DFT results

Ba2In2O5 [Ima2] by r2SCAN (on a learned potential's structures, which DFT didn't relax again where its forces were small, with any size correction from that potential's own relaxations) => hydrogen interstitial migration energy along the most favorable pathway 0.492 eV
La₃PbSn₆ [No. 65], ion: H, by: interstitial, directions: 1 by r2SCAN (on a learned potential's structures, which DFT didn't relax again where its forces were small, with any size correction from that potential's own relaxations) => hydrogen interstitial migration energy along the most favorable pathway 0.33 eV